Q: What does r2SCAN meta-GGA give for TiSiO4 [I-4m2] (remark: without LO-TO splitting)?
A: The maximum zone-center phonon frequency (no LO-TO splitting) is 810 cm⁻¹.

Q: What does r2SCAN meta-GGA give for AlBiGaIn2P3 [Cm, No. 8] (remark: without LO-TO splitting)?
A: The maximum zone-center phonon frequency (no LO-TO splitting) is 378 cm⁻¹.

Task: estimate the rVV10 result for scandium telluride (Sc4Te3) [R-3m, No. 166] (at the lattice parameters of Sc4Se3) (remark: without LO-TO splitting).
Answer: maximum zone-center phonon frequency (no LO-TO splitting) 308 cm⁻¹

Q: What does GAM give for barium copper selenide (BaCu2Se2) [P-3m1, No. 164] (at the lattice parameters of SrCu2Se2) (remark: without LO-TO splitting)?
A: The maximum zone-center phonon frequency (no LO-TO splitting) is 178 cm⁻¹.

Task: estimate the rVV10 result for AgBS2 [C2/c] (-3% biaxial strain in the (001) plane) (remark: without LO-TO splitting).
Answer: maximum zone-center phonon frequency (no LO-TO splitting) 782 cm⁻¹

Task: estimate the r2SCAN meta-GGA result for SnGe [P3m1] (at 3 GPa) (remark: without LO-TO splitting).
Answer: maximum zone-center phonon frequency (no LO-TO splitting) 252 cm⁻¹

Q: What does PET-MAD-S 1.6 (machine-learned potential) give for Al2In4N5P [P3m1, No. 156] (remark: without LO-TO splitting)?
A: The maximum zone-center phonon frequency (no LO-TO splitting) is 783 cm⁻¹.

Q: What does PET-MAD-S 1.6 (machine-learned potential) give for Ca3Ag2Cu [Cmmm] (remark: without LO-TO splitting)?
A: The maximum zone-center phonon frequency (no LO-TO splitting) is 184 cm⁻¹.

Task: estimate the CHGNet 0.3.0 (machine-learned potential) result for O7Si2VZr [C2, No. 5] (remark: without LO-TO splitting).
Answer: maximum zone-center phonon frequency (no LO-TO splitting) 1008 cm⁻¹

Q: What does MACE-MPA-0 (machine-learned potential) give for ruthenium silicide (RuSi2) [Fm-3m, No. 225] (remark: without LO-TO splitting)?
A: The maximum zone-center phonon frequency (no LO-TO splitting) is 265 cm⁻¹.

Task: estimate the HSE06+D3(BJ) result for BrI [P2_1/c, No. 14] (remark: doubtful: it relaxed to a cell whose proportions differ from the given one's by over 8%; without LO-TO splitting).
Answer: maximum zone-center phonon frequency (no LO-TO splitting) 244 cm⁻¹

Q: What does GGA-PBEsol give for barium bismuth chloride (Ba4BiCl5) [Immm, No. 71] (remark: without LO-TO splitting)?
A: The maximum zone-center phonon frequency (no LO-TO splitting) is 176 cm⁻¹.

Task: estimate the EAM (force field) result for Cu5Al [Cmmm] (on the lattice of Ni5Al) (remark: without LO-TO splitting).
Answer: maximum zone-center phonon frequency (no LO-TO splitting) 339 cm⁻¹

Task: estimate the MACE-MPA-0 (machine-learned potential) result for AsB2N [P-4m2, No. 115] ((001) in-plane biaxial strain of +1%) (remark: doubtful: it relaxed to a cell whose proportions differ from the given one's by over 8%; without LO-TO splitting).
Answer: maximum zone-center phonon frequency (no LO-TO splitting) 771 cm⁻¹

Task: estimate the r2SCAN meta-GGA result for ordered ZnS0.5Te0.5 [R3m, No. 160] (+5.4% [0001]/[1-100] shear strain) (remark: without LO-TO splitting).
Answer: maximum zone-center phonon frequency (no LO-TO splitting) 326 cm⁻¹

Q: What does DFT-LDA give for silver mercury indium sulfide (AgHg2InS4) [I-42m, No. 121] (uniaxially strained by +1% along [001]) (remark: without LO-TO splitting)?
A: The maximum zone-center phonon frequency (no LO-TO splitting) is 314 cm⁻¹.